DFT results

Calculations on the etch step (*O)2SiF2 + HF(g) + HF(g) → (*O)SiF3 + *OH + HF(g) (HF breaking the Si-O back bond, with a second HF as the proton's relay; once the site has reacted with 1 HF) on α-quartz SiO$_2$(10$\bar{1}$0) with 7.6 × 10¹⁴ vicinal silanols cm⁻² (1.31 nm² cell) with HSE06-D3(BJ)//r²SCAN+rVV10 with a ωB97M-V cluster correction (remark: not checked against measurements) yield a co-adsorption energy of both molecules before reaction (negative if bound) of -1.21 eV, a reaction energy (from the separated reactants to the separated products) of 0.07 eV and a reaction energy (from the separated reactants to the adsorbed products, before desorption) of -0.17 eV.